Computed values

r2SCAN ΔSCF on r2SCAN+rVV10 geometries gives a Cl atom (bonded to Mo, and to Hf of the surface) of intact adsorbed MoO2Cl2 on surface-hydroxylated m-HfO2(-111) (2.3 OH_t and 2.3 OH_br per nm²) (surface coverage 0.76 nm⁻²) (remark: its lab check passed, but had no case like this) a core-level Cl 2p3/2 binding energy (from the vacuum level of the adsorbate-free surface, calibrated to one measured line) of 203.73 eV.
LAK on r2SCAN geometries predicts that an O atom (bonded to 2 Ga at 1.80 to 1.82 Å) in a-In–Ga–Zn–O with cation ratio In:Ga:Zn = 1:3:2 (undefected host, quenched structure no. 7) (remark: such values missed their lab check; a learned potential made the glass) has a quadrupole coupling C_Q of ¹⁷O of 5.61 MHz.
rev-vdW-DF2 gives Cl substituting for one Al atom at a depth of 4.7 Å in Al-terminated θ-CuAl2(001) a height of Cl above the clean surface's top atoms of -4.20 Å, a displacement of Cl from the lattice site of 0.78 Å, a distance from Cl to the nearest Al of 2.39 Å, a distance from Cl to the nearest Cu of 2.77 Å, a Bader charge of Cl of -0.95 e and a largest displacement of a host atom of 0.25 Å.
r2SCAN on HSE06 geometries predicts that a Zn–Ga defect pair (Zn_{Ga}–Ga_{Zn}) in InGaZnO4 (IGZO) (No. 10) (Ga and Zn ordered in rows, charge +1, spin 1/2, about C1 symmetry, nucleus: Zn with 4 O at 1.95 to 2.04 Å, 2.04 Å from the atom with the most spin) (remark: the isotropic part lacks core polarization) has an isotropic ⁶⁷Zn hyperfine coupling a of -14.5 MHz and an axial ⁶⁷Zn hyperfine coupling b (A∥ = a + 2b) of -1.65 MHz.
rev-vdW-DF2//r2SCAN+rVV10 gives the reaction [C2F3O2]* + MoO2Cl2 → Cl* + [C2F3O2]MoO2Cl* at a full inhibitor layer of CF3COOH (bound by CF3COOH → C2O2F3* + ½ H2; 5.6 per nm²) on clean TiN (100) facet (A = 1.78 nm² per cell) (remark: not checked against measurements; from a constrained structure, not a true saddle) a transition-state energy (relative to the separated reactants) of 3.52 eV and an activation barrier (from the adsorbed state) of 3.73 eV.
LAK on r2SCAN geometries predicts that an O atom (bonded to 3 In at 2.04 to 2.13 Å) in a-In–Ga–Zn–O with cation ratio In:Ga:Zn = 3:1:2 (undefected host, quenched structure no. 6) (remark: such values missed their lab check; a learned potential made the glass) has a quadrupole coupling C_Q of ¹⁷O of 5.64 MHz.
TASK on r2SCAN+rVV10 geometries gives the short-circuited Mo(110)/Pca2_1-Hf0.5Zr0.5O2(001)/Mo(110) heterostructure (8 cation planes thick, ordered alloy, bcc Mo strained to fit the film, abrupt single-domain model, polarization counted from cubic fluorite, with 1/6 O removed for each outermost cation at its top interface, at the top electrode) (remark: the same calculation in r2SCAN+rVV10 missed its lab check; includes any change in the interface's bonding) a change in the electron barrier on polarization switching (pointing away from the electrode minus toward it) of 0.18 eV.
PBEsol + dilute-defect thermodynamics gives PtAl2 (platinum dialuminide) (No. 225) (0.2 atomic percent excess aluminum) (remark: the same calculation in r2SCAN missed its lab check on diffusion in compounds) an effective activation energy at 300 °C of diffusion by the Al vacancy, formation plus migration of 3.49 eV, an effective activation energy at 300 °C of diffusion by the divacancy, formation plus migration of 4.03 eV, an effective activation energy at 300 °C of diffusion by the Al interstitial, formation plus migration of 1.29 eV and an effective activation energy at 300 °C of diffusion by the Pt interstitial, formation plus migration of 3.59 eV.
RPBE gives GaN (gallium nitride) (No. 186) (wurtzite, (0001)[1-100] shear at a fixed hydrostatic pressure of 8 GPa, other stress components relaxed, stress and strain relative to the hydrostatic state) (remark: not checked against measurements) an ideal shear strength (first peak of the true stress) of 18.4 GPa and an engineering shear strain at the peak stress of 31.5 %.
PBE0-D3(BJ) predicts that the gas-phase reaction Al(OMe)3 → AlH(OMe)2 + HCHO has a magnitude of the transition state's imaginary frequency of 348 cm-1, a C-H distance in the transition state (breaking bond) of 2.141 Å, a Al-O distance in the transition state (breaking bond) of 2.000 Å and a Al-H distance in the transition state (forming bond) of 1.635 Å.
hybrid DFT (HSE06) gives Zn on Si's site next to a vacancy of Si in diamond cubic Si (Fd-3m) (charge -2, spin 1, about C3v symmetry, nucleus: Zn with 3 Si at 2.38 Å, part of the defect, 3.58 Å from the atom with the most spin) (remark: the isotropic part lacks core polarization) a principal ⁶⁷Zn hyperfine value (smallest in size) of -5.96 MHz, a principal ⁶⁷Zn hyperfine value (middle in size) of -5.96 MHz and a principal ⁶⁷Zn hyperfine value (largest in size) of -7.53 MHz.
DD-PBE0 on HSE06 geometries predicts that a vacancy–C defect pair (V_{O}–C_{O}) in alpha-alumina (No. 167) (charge -1, spin 1/2, about C1 symmetry, nucleus: C with 4 Al at 1.85 to 1.91 Å, part of the defect, 4.03 Å from the atom with the most spin) has an isotropic ¹³C hyperfine coupling a of 48.8 MHz, an axial ¹³C hyperfine coupling b (A∥ = a + 2b) of 18.9 MHz and a net spin on the atom (in its Voronoi cell) of 0.194 electrons.
r2SCAN+rVV10 gives the etch step (*O)3Si(SH) + H2O(g) → (*O)2Si(OH)(SH) + *OH (H2O breaking the Si-O back bond) on (101)-oriented α-cristobalite SiO2 with 4.9 single surface silanol groups per square nanometer (simulation cell of 1.63 nm²) a highest occupied level of the slab (before the step, relative to vacuum) of -7.30 eV, a lowest unoccupied level of the slab (before the step, relative to vacuum) of -1.63 eV and a change in the cell's outward dipole (at the transition state, from the surface before the step) of 0.16 e Å.
r2SCAN+rVV10//rev-vdW-DF2 gives SiHBr2* → SiHBr* + Br* on the Si/Ti-terminated C54-TiSi2(131) surface (lattice parameters a < b < c) (remark: not checked against measurements) a reaction energy (each species adsorbed separately) of -1.03 eV.
r2SCAN molecular dynamics gives one impact of a neutral 14.3 eV Xe atom on clean Pt(111) (impact at 45° to the surface normal on a slab at 0 K, incoming line at perpendicular distances of 1.61 and 0.84 Å from two uppermost Pt atoms) (remark: not checked against measurements; one trajectory, not a mean) a number of the slab's bonds left broken of 0.00.
HISS predicts that vacant O site near the boundary between non-crystalline HfO2 and non-crystalline In3GaZn2O8 (0.5 Å into the amorphous In3GaZn2O8 from interface 2, total charge 0, reaction: the O vacancy + H2 → 2 H on its cations) (remark: one path at one site in one model; may include a change elsewhere in the stack; a lower spin state wasn't relaxed; not checked against measurements) has a reverse barrier of 1.68 eV.
r2SCAN + Boltzmann transport with a constant mean free path gives Lu2MgGe2 (No. 127) (r2SCAN-relaxed structure) (remark: not checked against measurements) a transverse orbital magnetoresistance Δρ/ρ (averaged over three axes, with field times mean free path at 100 T nm) of 2.1 %, a transverse orbital magnetoresistance Δρ/ρ (averaged over three axes, with field times mean free path at 1000 T nm) of 62 %, a longitudinal orbital magnetoresistance Δρ/ρ (averaged over three axes, with field times mean free path at 100 T nm) of 1.0 % and a longitudinal orbital magnetoresistance Δρ/ρ (averaged over three axes, with field times mean free path at 1000 T nm) of 19 %.
r2SCAN-D4//PBE0-D3(BJ) predicts that the gas-phase reaction MoO2(iPr-amd)2 + NH3 → MoO2(NH2)(iPr-amd) + HiPr-amd (iPr-amd: N,N'-diisopropylacetamidinato) (remark: not checked against measurements) has a reaction enthalpy at 298 K of 51.3 kJ/mol.
ωB97X-D3(BJ) predicts that the reactant complex of the gas-phase protolysis Ir(EtCp)(cod) + HI → Ir(cod)I + EtCpH (singlet; EtCpH: 1-ethylcyclopentadiene, cod: 1,5-cyclooctadiene) has a H-C distance (bond that the reaction forms) of 2.78 Å and a H-C Mayer bond order (bond that the reaction forms) of 0.00.
ωB97M-V//ωB97X-D3(BJ) gives the gas-phase dissociative ionization e⁻ + MeCpH → MeCp⁺ + H + 2 e⁻ (parent molecule: 1-methylcyclopentadiene) (remark: a ground state's spin is unsure) a thermochemical threshold energy at 0 K of 11.38 eV.
ωB97M-V/SMD//B3LYP-D4 gives Ge–Ge bond oxidation in GeH2(GeH3)-GeH3 (a germanium cluster model) by Cl2 in aqueous solution (+3 explicit H2O, 1 M etchant, 1-step oxidation) (remark: this method missed its lab check; ωB97M-V's barriers for Ge and SiGe are far above those from measured etch rates) a gas-phase electronic part of the Gibbs energy barrier at 25 °C of 103.0 kJ/mol, a continuum solvation part of the Gibbs energy barrier at 25 °C of -54.9 kJ/mol, a zero-point part of the Gibbs energy barrier at 25 °C of 4.0 kJ/mol, a thermal enthalpy part of the Gibbs energy barrier at 25 °C of 3.1 kJ/mol and an entropic (-TΔS) part of the Gibbs energy barrier at 25 °C of 48.4 kJ/mol.
scalar-relativistic LDA gives the Li–Ta pair (neutral atoms, isolated) (lowest-lying state found, measured from the free-atom dissociation limit) (remark: not checked against measurements; lacks spin-orbit coupling, which matters here) an interaction energy (1.3 Å apart) of 6.591 eV, an interaction energy (1.4 Å apart) of 4.174 eV, an interaction energy (1.5 Å apart) of 2.699 eV, an interaction energy (1.6 Å apart) of 1.774 eV, an interaction energy (1.8 Å apart) of 0.378 eV and an interaction energy (2 Å apart) of -0.733 eV.
scalar-relativistic r2SCAN gives an isolated pair of neutral B and I atoms (lowest electronic state found) an energy of the next electron configuration found above the lowest (0.4 Å apart) of 0.71 eV, an energy of the next electron configuration found above the lowest (0.5 Å apart) of 0.31 eV, an energy of the next electron configuration found above the lowest (0.6 Å apart) of 0.44 eV, an energy of the next electron configuration found above the lowest (0.7 Å apart) of 0.38 eV, an energy of the next electron configuration found above the lowest (0.8 Å apart) of 0.19 eV and an energy of the next electron configuration found above the lowest (0.9 Å apart) of 0.52 eV.
harmonic transition-state theory on optB88-vdW//rev-vdW-DF2 predicts that the surface step Si2H6* + Cl* → SiH3SiH2* + HCl* on the (111) face of copper (remark: the same calculation in rev-vdW-DF2 missed its lab check on barriers; an adsorbate has partly split) has a log10 of the forward rate constant in s⁻¹ (200 °C, per site at unit coverages) of 1.7, a log10 of the forward rate constant in s⁻¹ (300 °C, per site at unit coverages) of 3.7 and a log10 of the forward rate constant in s⁻¹ (400 °C, per site at unit coverages) of 5.1.